r2SCAN meta-GGA predicts that β-yttrium pyrosilicate has a ρ of 4.01 g/cm^3 and an E_coh per atom of 6.91 eV per atom. When it is measured, the density is 4.02 g/cm³ (β, theoretical (X-ray) density).
r2SCAN meta-GGA gives a (110) slab of CaBi2O4 (#15) an E_surf of 0.3 J m-2.
HSE06 hybrid DFT predicts that MgSnAsP (#160) has a theoretical E_gap of 0.0 eV.
Boltzmann equation in r2SCAN+rVV10 predicts that Cd2Sn2AsP3 (#5) has a relative coherence contribution to the lattice thermal conductivity at room temperature (BTE, r2SCAN) of 0.43 %, a κ_L anisotropy (max/min) at room temperature from the r²SCAN phonon BTE of 1.14, a minimum principal component of κ_ph(300 K) from the BTE at the r²SCAN level of 11.18 W/m-K, a r2SCAN BTE mode-averaged phonon linewidth normalized by frequency at room temperature of 0.87 % and a mean phonon thermal conductivity κ_ph at room temperature calculated using r2SCAN with van der Waals corrections of 11.9 W/m-K.
r2SCAN+U gives sodium ferrate (#63) a maximum magnetic moment on an individual atom of 1.40 μB, a spontaneous magnetization of 0.00 T and an E(lowest non-FM order) − E(FM) of -3 meV per magnetic atom.
r2SCAN meta-GGA predicts that MgZn3O4 (#26) has a ΔE_f of -1.9 eV per atom.
optB86b-vdW predicts that Ba8CuZnGa2N8 (C2/m) has a total magnetic moment per atom of 0.0 μ_B/atom.
r2SCAN meta-GGA predicts that LiAl2Ti2NbO10 (#38) has an atomic volume of 11 Å³ per atom.
r2SCAN meta-GGA predicts that Ti4RuOs3 (#229) has an atomic volume of 15 Å³ per atom.
HSEsol predicts that Tl2Hg4AlCl9 (P1) has an atomic volume of 32 Å³ per atom.
r2SCAN meta-GGA gives beryllium silicate (#82) a bulk modulus of 159 GPa. As measured, Be2SiO4 (phenakite, R-3) has a bulk modulus of 201 GPa (single crystal, isothermal, single-crystal XRD compression).
r2SCAN meta-GGA predicts that Sr4Re6O19 (I23) has a ρ of 7.50 g/cm^3, a decomposition energy ΔE_d (compound minus competing phases) of 11 meV/atom, an E_coh per atom of 5.89 eV per atom and a Fermi-level density of states of 0.36 per eV per atom.